DFT results

| crystal | symmetry | case | method | remark | result |
|---|---|---|---|---|---|
| Pb$_2$SnCa$_3$Se$_6$ | C2/m, monoclinic | - | r2SCAN+SOC | - | average volume per atom 27.5 Å^3/atom |
| SeTe2 | P1 | -1% biaxial strain in the (001) plane | rVV10 | without LO-TO splitting | maximum zone-center phonon frequency (no LO-TO splitting) 156 cm⁻¹ |
| Zr2SSeTe2 | P3m1 | on the lattice of Mo2SSeTe2 | DFT (r2SCAN) | - | density of states within about 0.2 eV of the Fermi energy 0.814 states/eV per atom |
| Al$_3$NiLa | I$\bar{4}$m2, tetragonal | - | SevenNet-l3i5 (machine-learned potential) | - | average volume per atom 19.4 Å^3/atom |
| ZnBaAsH | P4/nmm, tetragonal | - | DFT (PBEsol) | - | elastic tensor component C$_{33}$ 52.43 GPa; elastic tensor component C$_{44}$ 30.83 GPa; Hill-averaged Poisson ratio 0.255; isotropic aggregate V$_P$ 3.834 km s⁻¹; transverse acoustic velocity v$_T$ in polycrystalline form 2.198 km s⁻¹; θ$_D$ from elastic constants 266.3 K |
| ordered Ba$_{0.75}$Ca$_{0.25}$ | Fm$\bar{3}$m, cubic | in the Ba$_3$Sr lattice | DFT (PBEsol) | - | room-temperature resistivity 102.6 micro-ohm cm |
| AlBNAs | R3m, rhombohedral | ε$_{biax}$ = -3% in the (11$\bar{2}$0) plane | PET-OMAD-S (machine-learned potential) | - | average volume per atom 11.8 Å^3/atom |
| PtMo$_2$W | P4$_2$/mmc, tetragonal | in the TiMo$_2$Pt lattice | DFT (PBEsol) | - | density of states within about 0.2 eV of the Fermi energy 0.915 states/eV per atom |